DFT results

Compound, Space group, Case, Theory, Result
Mo2IrAg2Pt3, Pmm2, same cell size and shape as Mo2IrCo2Pt3, r²SCAN, average nearest-neighbor distance ⟨dNN⟩ 2.694 Å; mean distance between the silver site and the 12 closest atoms 2.722 Å
ZrCoNi, Cmcm, on the lattice of TaCoNi, r²SCAN, average nearest-neighbor distance ⟨dNN⟩ 2.410 Å; mean distance between the zirconium site and the 15 closest atoms 2.809 Å